Computed values

Compound & Symmetry & Method & Excess of the least direct gap over the band gap by DD-r2SCANH [eV] \\
\hline
luzonite Ga$_{0.75}$Al$_{0.25}$As & - & DD-r2SCANH with spin-orbit coupling & 0.00 \\
cubic Ca$_3$PI$_3$ & #214 & DD-r2SCANH with spin-orbit coupling & 0.00 \\
monoclinic YSc$_3$O$_6$ & #11 & DD-r2SCANH with spin-orbit coupling & 0.00 \\
trigonal BaCa$_2$O$_3$ & #164 & DD-r2SCANH with spin-orbit coupling & 0.21 \\
tetragonal Cu$_2$BeGeSe$_4$ & #82 & DD-r2SCANH with spin-orbit coupling & 0.12 \\
tetragonal Ba$_2$HfO$_4$ & #139 & DD-r2SCANH with spin-orbit coupling & 0.14 \\
tetragonal CuBe$_2$GaS$_4$ & #121 & DD-r2SCANH with spin-orbit coupling & 0.23 \\
hexagonal Ca$_2$NI & #194 & DD-r2SCANH with spin-orbit coupling & 0.22 \\
monoclinic In$_3$AsP$_2$ & #9 & DD-r2SCANH with spin-orbit coupling & 0.00 \\